Cs2LiScCl6 (P-3m1)
functional: GGA-PBEsol
lowest optical-branch frequency at the BZ center (negative for an imaginary mode): 34.08 cm^-1
mean high-frequency relative permittivity: 3.044
orientationally averaged refractive index in the long-wavelength limit: 1.745
extraordinary minus ordinary refractive index: 0.025

GaAlN2 (R3m), under biaxial strain of +2% in the (0001) plane, other dimensions fixed
functional: PET-OMat-S (machine-learned potential)
elastic strain energy: 12.47 meV/atom
avg. in-plane stress (+ = tension): 8.531 GPa

NiGaGe (P4/nmm)
functional: MACE-MPA-0 (machine-learned potential)
V/N: 14.9 A^3/atom

Mo3Rh2Ni (P-6m2)
functional: r²SCAN
remark: without LO-TO splitting
maximum zone-center phonon frequency (no LO-TO splitting): 241 cm^-1

Hf4Al2CF (P-3m1), at the lattice parameters of Hf4Al2CN
functional: HISS+SOC
density of electronic states g(E) within roughly 0.2 eV on either side of the Fermi level: 0.239 states/eV per atom

BeZn7S5Se3 (P3m1)
functional: AM05
remark: doubtful: it includes the strain energy of another functional's geometry
E_f: -0.72 eV/atom

ZnSiN2 (R3m)
functional: MS1
V/N: 10.5 A^3/atom

wurtzite-derived Zn2PN3, under biaxial strain of +2% in the (010) plane, other dimensions fixed
functional: GGA-PBEsol
remark: without LO-TO splitting
maximum zone-center phonon frequency (no LO-TO splitting): 933 cm^-1